First-principles data

An O atom (neighbours Ga at 1.82 Å (which has 4 O), Zn at 1.98 Å (4 O), In at 2.15 Å (3 O); 3.28 Å from the defect) at an O vacancy holding one H (charge 0; as H on metal; the missing O was bonded to 1 Ga and 2 Zn; nearest metals Ga at 1.7 Å, Zn at 2.8 Å, Zn at 2.8 Å, In at 3.0 Å and In at 3.6 Å) in underdense amorphous InGaZnO₄ of density 4.75 g/cm³ was studied in r²SCAN (remark: a learned potential made the glass; this form is never the stable one in HSE06), where its s-projected atomic spin population (PAW sphere) equals 0.007 electrons and its p-orbital spin population in the atom's PAW sphere equals 0.074 electrons.

A Ga atom (neighbours O at 1.77, 1.78 and 1.80 Å; nearest metal Zn at 3.19 Å; 2.34 Å from the defect) at an O vacancy (charge +1; the missing O was bonded to 3 Ga and 1 Zn; nearest metals Ga at 1.7 Å, Ga at 1.9 Å, Ga at 2.3 Å, Zn at 2.4 Å and Ga at 3.1 Å) in a-GaZnO (Ga:Zn = 1:2) was studied in r²SCAN (remark: a learned potential made the glass; this form is never the stable one in HSE06), where its s-projected atomic spin population (PAW sphere) equals -0.001 electrons, its p-orbital spin population in the atom's PAW sphere equals -0.001 electrons and its d spin density integrated over the atom's PAW sphere equals 0.003 electrons.

An H atom (neighbours Ga at 1.56 Å (which has 3 O), Zn at 1.98 Å (4 O); nearest O at 2.17 and 2.59 Å) at an O vacancy holding one H (charge 0; as H on metal; the missing O was bonded to 1 In, 2 Ga and 1 Zn; nearest metals Zn at 1.7 Å, Ga at 1.9 Å, Ga at 2.3 Å, In at 2.7 Å and Ga at 3.2 Å) in non-crystalline In–Ga–Zn oxide with [In]:[Ga]:[Zn] = 1:3:6 was studied in HSE06 on r2SCAN geometries (remark: a learned potential made the glass; it may ionize in a larger cell; this form is never the stable one in HSE06), where its s-projected atomic spin population (PAW sphere) equals 0.002 electrons.

A Ga atom (neighbours O at 1.83, 1.85 and 1.94 Å; nearest metal Zn at 2.84 Å; 1.85 Å from the defect) with the most spin in its sphere at an O vacancy (charge +1; the missing O was bonded to 2 Ga and 1 Zn; nearest metals Ga at 1.9 Å, Zn at 2.5 Å, Zn at 2.9 Å, Ga at 3.2 Å and Ga at 3.5 Å) in a-GaZnO (Ga:Zn = 2:1) was studied in r²SCAN (remark: a learned potential made the glass; this form is never the stable one in HSE06), where its s-projected atomic spin population (PAW sphere) equals 0.141 electrons, its p-orbital spin population in the atom's PAW sphere equals 0.106 electrons and its d spin density integrated over the atom's PAW sphere equals 0.005 electrons.